Computed values

rev-vdW-DF2 gives the dissociation step *CCHCC → *CHC + *C2 on the (110) facet of CoAl terminated by both Al and Co (remark: not checked against measurements; the program warned about an electronic state) a surface reaction energy ΔE, each adsorbate in its own cell of 0.45 eV.

r2SCAN+rVV10 predicts that a C atom (bonded to 3 H and O) of intact adsorbed MeOH on clean p(2×2)-reconstructed Si₀.₅Ge₀.₅(100) surface with asymmetric dimers (at a coverage of 0.82/nm²) (remark: one random arrangement of the alloy) has a r(C-H) of 1.09 Å, a r(C-O) of 1.47 Å and a height above the topmost non-hydrogen atom of the adsorbate-free surface of 1.2 Å.

r2SCAN gives orthorhombic barium monogermanide in #63 (r2SCAN cell and atomic positions, with b > a > c) a mean Fermi velocity vF of 4.94 ×10⁵ m/s.

transition-state theory on ωB97M-V//r2SCAN+rVV10 gives the reaction W(CO)6 → W(CO)5* + CO on a-Si₃N₄ with an areal density of 4.3 per nm² for NH₂ and 4.3 per nm² for NH (10 Pa gas pressure, 1.16 nm² cell) (remark: r2SCAN+rVV10 missed its lab check on sticking probabilities; its edge-sharing tetrahedra may be unusually reactive; one patch of a glass that a learned potential made; the slab has a lower form; with estimated vibrations) a kB T² d ln k/dT for the reaction from the adsorbed state at 250 °C of 1.37 eV, a log10 k_fwd (k_fwd in s⁻¹, adsorbed reactant) at 250 °C of -0.9, a lg(k_rev/s⁻¹), T = 250 °C of 1.0 and a decadic logarithm of the reaction probability per incident molecule at 250 °C of -12.7.

HSE06 on r2SCAN geometries gives an O atom (bonded to 4 In; 3.75 Å from the defect) at an O vacancy (charge 0; the missing O was bonded to 2 In and 1 Ga; nearest metals In at 1.7 Å, In at 1.8 Å, Ga at 2.2 Å, In at 3.6 Å and Zn at 3.8 Å) in amorphous In-Ga-Zn-O (In:Ga:Zn = 10:1:1) (remark: such values missed their lab check; a learned potential made the glass; it may ionize in a larger cell) a NQCC C_Q for ¹⁷O of -2.41 MHz.

optB88-vdW//rev-vdW-DF2 gives the CH₃O adlayer on the Si-terminated (10-11) surface of hexagonal MoSi₂ (1.07 nm² surface supercell) (remark: not checked against measurements; the surface itself rearranges; may be far too high, as forms that rebuild the surface were set aside) a mean formation energy per adsorbate at 11.2 per nm², referenced to CH₄(g), H₂O(g) and H₂(g) of 0.20 eV, a mean formation energy per adsorbate at 12.2 per nm², referenced to CH₄(g), H₂O(g) and H₂(g) of 0.31 eV and a mean formation energy per adsorbate at 14.1 per nm², referenced to CH₄(g), H₂O(g) and H₂(g) of 0.55 eV.

PBEsol gives Be on B's site in cubic BAs in F-43m (charge -1) a separation between the beryllium atom and each of its 4 nearest arsenic atoms of 2.12 Å and a Be–As stretching force constant for the 4 nearest As neighbors of 8.5 eV/Å².

ωB97M-V/SMD//B3LYP-D4 gives the first transition state in the aqueous cleavage of the Si-N bond of Si(NH2)3-NHSiF3 (a cluster model of silicon nitride) by acid hydrolysis with H3O⁺ (3 further explicit waters, etchant at 1 mol/L, associative path; at this point: Si-O forms) (remark: the vibrations don't confirm a saddle) a Wiberg bond index of the Si–N bond to the leaving group of 0.76, a partial charge on the central Si from IAO population analysis of 1.77 e, a leaving N atom charge (IAO) of -1.23 e and a Wiberg bond index of the forming Si–O bond of 0.09.